Computed values

Calculations on Co(CO)₄ adsorbed on the CH₃CH(CH₂)CH₃-precovered (2.2 nm⁻²), Al/Co-terminated CoAl(110) surface (cell cross-section 0.91 nm^2) with rev-vdW-DF2 (remark: it may split as it lands) yield a shortest bond from adsorbate Co to surface Co of 2.50 Å, a shortest bond from adsorbate Co to surface Al of 2.67 Å, a shortest bond from adsorbate C to surface Co of 1.81 Å, a longest Co-C bond length within the adsorbate of 2.02 Å and a longest C-O bond length within the adsorbate of 1.19 Å. Calculations on Co(acac)2 adsorbed on Co/Si-terminated CoSi(100) precovered with 20.5 Co per nm² (1.56 nm² cell, acac: acetylacetonate) with rev-vdW-DF2 yield a shortest bond from adsorbate Co to surface Co of 2.50 Å, a shortest bond from adsorbate C to surface Co of 1.99 Å, a shortest bond from adsorbate O to surface Co of 1.91 Å, a longest C-C bond length within the adsorbate of 1.51 Å, a longest Co-O bond length within the adsorbate of 1.92 Å and a longest C-O bond length within the adsorbate of 1.42 Å.